Simulation summary

DFT (PBEsol) gives YMo2B6 [P6/mmm] an elastic constant C33 of 339.2 GPa, an elastic constant C44 of 189.3 GPa, a ν_H of 0.232, a longitudinal wave velocity of the polycrystalline aggregate of 8.514 km s⁻¹, a S-wave velocity of the polycrystalline material of 5.030 km s⁻¹ and a Debye temperature Θ_D from the average sound velocity of 784.8 K.

r2SCAN meta-GGA gives La3SnO [Pm-3m] (-1.6% biaxial strain in the (001) plane) a frequency of the lowest Γ-point optical mode (negative values denote imaginary frequencies) of 97.28 1/cm.